Calculated properties

- Co (0001), bare, reaction [C4H9S]* + Hf(NMe2)4 → NMe2* + [C4H9S]Hf(NMe2)3 (Hf(NMe2)4 = tetrakis(dimethylamido)hafnium) at a full inhibitor layer of butanethiol (bound by BuSH → C4H9S* + ½ H2; 6.1 per nm²), A = 1.47 nm², P = 10 Pa: transition-state theory on r²SCAN+rVV10 (remark: not checked against measurements; a surface atom is drawn up, over an unknown barrier; an inhibitor lifts off the surface, over an unknown barrier; from a constrained structure, not a true saddle; with estimated vibrations) log₁₀ of the Arrhenius prefactor for the surface reaction starting from the adsorbed state, in s⁻¹, at 250 °C 9.9, log10 of the first-order rate constant for reaction of the adsorbed species, in s⁻¹, at 250 °C -33.6
- a-SiO$_{2}$ (4.1 OH/nm²), reaction O-[C4H12NSi]* + Hf(OiPr)4 → O-Hf(OiPr)3* + [C4H12NSi]OiPr (Hf(OiPr)4 = tetraisopropoxohafnium) at a full inhibitor layer of bis(dimethylamino)dimethylsilane (bound by SiMe2(NMe2)2 + H* → SiC4H12N* + C2H7N; 2.1 per nm²), less one molecule per cell,, A = 1.45 nm², P = 10 Pa: transition-state theory on r²SCAN+rVV10 (remark: not checked against measurements; an unconfirmed saddle; crowded by its periodic images; one patch of a glass that a learned potential made; the reference layer relaxed to a lower form; the slab has a lower form; with estimated vibrations) log₁₀ of the Arrhenius prefactor for the surface reaction starting from the adsorbed state, in s⁻¹, at 250 °C 11.5, log10 of the first-order rate constant for reaction of the adsorbed species, in s⁻¹, at 250 °C -2.8
- amorphous Ta2O5 with 4.7 OH per nm², reaction HfCp(OMe)3 → Hf(C5H5)(OMe)2* + OMe* (HfCp(OMe)3 = (cyclopentadienyl)trimethoxohafnium), 1.27 nm² cell, gas at 10 Pa: transition-state theory on r²SCAN+rVV10 (remark: this method missed its lab check on sticking probabilities; crowded by its periodic images; includes a rearrangement of the surface; one patch of a glass that a learned potential made; the saddle may be that of another motion; the slab has a lower form; with estimated vibrations) log₁₀ of the Arrhenius prefactor for the surface reaction starting from the adsorbed state, in s⁻¹, at 250 °C 14.2, log10 of the first-order rate constant for reaction of the adsorbed species, in s⁻¹, at 250 °C 7.1
- bare W(110), reaction Hf(NMe2)4 → Hf(NMe2)3* + NMe2* (Hf(NMe2)4 = tetrakis(dimethylamido)hafnium) at a full inhibitor layer of benzotriazole (bound by benzotriazole → C6H5N3*; 2.0 per nm²), 1.48 nm² cell, gas at 10 Pa: transition-state theory on r²SCAN+rVV10 (remark: not checked against measurements; with estimated vibrations) log₁₀ of the Arrhenius prefactor for the surface reaction starting from the adsorbed state, in s⁻¹, at 250 °C 8.2, log10 of the first-order rate constant for reaction of the adsorbed species, in s⁻¹, at 250 °C -8.4